DFT results

We ran r²SCAN-D4//ωB97X-D3(BJ) on the electron-induced fragmentation of a free Ru(OAc)2 molecule into Ru(OAc) + OAc⁺ + 2e⁻ with the ion in a rearranged structure (remark: not checked against measurements) and found that its thermodynamic threshold (T = 0 K) is 12.49 eV.

When a Ga atom (bonded to 4 O; 3.13 Å from the defect) at interstitial H (charge +1; as a hydroxyl; nearest metals Ga at 2.2 Å, Zn at 2.4 Å, Zn at 2.5 Å, Zn at 2.6 Å and Ga at 2.7 Å) in amorphous Ga-Zn-O with Ga:Zn = 1:1 is calculated with HSE06 on r²SCAN geometries (remark: such values missed their lab check; a learned potential made the glass), the nuclear quadrupole coupling constant C_Q of ⁷¹Ga is -12.6 MHz.

When wurtzite AlN doped with 8.33% Sc on the cation sites ((0001) epitaxial film, biaxial strain of +1%, alloy modelled by one Al44Sc4N48 SQS, spatially uniform P reversal passing through hexagonal BN-like layers) is calculated with HSE06 on r²SCAN+rVV10 geometries (remark: not checked against measurements), the switching barrier E_b is 301.8 meV per formula unit.

When the gas-phase dissociation SnF2Br⁺ → SnFBr + F⁺ is calculated with ωB97M-V//ωB97X-D3(BJ) (remark: not checked against measurements), the dissociation energy at 0 K is 10.96 eV.

We ran scalar-relativistic r²SCAN on the Cu–In pair (neutral atoms, isolated) (lowest-energy electronic state found) and found that its ε_HOMO(R = 1.3 Å) is -4.39 eV, its ε_HOMO(R = 1.4 Å) is -4.13 eV, its ε_HOMO(R = 1.5 Å) is -3.93 eV, its ε_HOMO(R = 1.6 Å) is -4.18 eV, its ε_HOMO(R = 1.8 Å) is -4.35 eV and its ε_HOMO(R = 2 Å) is -4.47 eV.

We ran rev-vdW-DF2 on an ordered monolayer of the phosphonic acid C11H25O4P (R-PO(OH)2 → RPO3H* + H*, R = 11-hydroxyundecyl, H* on a surface anion) on bare m-HfO2(001) surface (remark: not checked against measurements; a small difference, which magnifies errors; at one density or more, includes a rearrangement of the surface; at one density or more, protons moved, so the layer isn't quite the equation's product) and found that its ΔE per added molecule (2.53 → 3.79 molecules/nm², ΔE < 0 favorable) is -3.9 eV.

When Rh(cod)Cp adsorbed on Rh(111) (cod: 1,5-cyclooctadiene) is calculated with optB88-vdW//rev-vdW-DF2 (remark: the same calculation in rev-vdW-DF2 missed its lab check), the formation energy (against Rh(cod)Cp(g)) is -1.51 eV and the formation energy relative to Rh(s), CH4(g) and H2(g) is 12.42 eV.

When the gas-phase dissociative ionization e⁻ + SiCpF2 → SiF2⁺ + Cp + 2 e⁻ is calculated with CCSD(T)//ωB97X-D3(BJ) (remark: not checked against measurements), the thermodynamic threshold (T = 0 K) is 11.79 eV.